Simulation summary

At the WC level, CaCu2Zn9 (P6/mmm) shows an electronic density of states near the Fermi level (within about 0.4 eV) of 0.256 states/eV per atom. According to HSE06@PBE, a two-dimensional structure of InGaSe2 (P3m1) (number of layers: 2) has an IP of 6.0 eV. According to PET-OMat-S (machine-learned potential), the (100) surface of Zr2InAl (I4/mmm) (6.5 Å film) has a surface formation energy of 1.3 J m⁻². At the TASK level, YTaN2O (Pmc21) shows a hole effective mass (harmonic mean over directions) of 0.902 m₀. According to r2SCAN+D3(BJ)-ATM+SOC, Nb2VWC3 (R3m) has an electronic density of states near the Fermi level (within about 0.4 eV) of 0.389 states/eV per atom. According to HISS, a neutral S-on-Se antisite (next to 2 Hf and 1 Zr) in a sheet of Hf2ZrS2Se4 (supercell of 27 atoms) has an IP of 6.8 eV. According to hybrid DFT (HSE06), a neutral O vacancy (next to 3 In and 1 Zn) in CdZnIn4O8 (C2/m) (28-atom cell, from the pure elements) (remark: doubtful: it includes the strain energy of another functional's geometry) has an E_f of 3.7 eV. According to rev-vdW-DF2, a Pb5S3Se2(110) slab (I4/mmm) (9.0 Å thin film) has an IP of 4.5 eV. According to hybrid DFT (HSE06), a neutral Ge vacancy (site 4 of 6) in Ge11Si (C2) (supercell of 48 atoms) has a calculated energy gap between occupied and unoccupied states of 0.000 eV. At the DFT (r2SCAN) level, TlCuMnSe2 (I-4m2) (remark: not the ground state) shows a max. atomic spin moment m_s of 4.330 Bohr magnetons. According to DFT (PBEsol), Rb substituting for Cs (next to 6 H) in Cs3H2Br (P-3m1) (site fraction 1/12) has an energy of substitution of 0.1 eV. According to DFT (PBEsol), a neutral Zr-on-Sc antisite in ScZrSi (P4/nmm) (24-atom simulation cell, with respect to the elemental phases) has an E_f of 0.0 eV. According to DFT (r2SCAN), SrCa3Pt2Cu2Al8 (Cm) has a formation energy from the elements of -0.6 eV atom⁻¹. According to mBEEF, a neutral Mn vacancy (next to 2 Al, 6 Mn and 6 V) in V5Mn6Al (Immm) (24-atom simulation cell, with respect to the elemental phases) (remark: doubtful: it includes the strain energy of another functional's geometry) has an E_f of 2.4 eV. According to PET-OMAD-S (machine-learned potential), La4Te2SeS (P2/m) has a bulk modulus B_0 of 63 GPa. According to hybrid DFT (HSE06), a neutral Pd-on-Ru antisite in RuPt4Pd3 (I4/mmm) (32-atom cell, from the pure elements) (remark: doubtful: it includes the strain energy of another functional's geometry) has an E_f of -0.5 eV. At the DFT (PBEsol) level, a TiNb2C(10-10) slab (P63/mmc) (13.3 Å thin film) shows an electronic density of states near the Fermi level (within about 0.2 eV) of 1.141 states/eV per atom. According to r2SCAN+rVV10, the (11-20) surface of PtNi2Si3 (R3m) (5.6 Å film) (remark: doubtful: it includes the strain energy of another functional's geometry) has a surface formation energy of 1.8 J m⁻². At the DFT (r2SCAN) level, Mg2CdSe3 (Cc) shows a formation energy from the elements of -1.2 eV atom⁻¹. According to r2SCAN+rVV10, Sb substituting for Te in HfTeH2 (R3m) (site fraction 1/16) (remark: doubtful) has an energy of substitution of 1.3 eV. According to DFT (r2SCAN), RuWNiCuAl4 (Fmm2) has a calculated E_gap of 0.0 eV. At the DFT (LDA) level, Cr2Pd3Pt3 (Fmmm) shows a mean atomic volume of 14 Å3/atom. According to hybrid DFT (HSE06), a neutral N vacancy (site 3 of 5) in Hf8CN7 (P2/m) (32-atom cell, from the pure elements) (remark: doubtful: it includes the strain energy of another functional's geometry) has an E_f of 3.6 eV. At the DFT (r2SCAN) level, a neutral Sc vacancy in Sc2IrNi3 (R-3m) (24-atom simulation cell, with respect to the elemental phases) shows an E_f of 2.5 eV.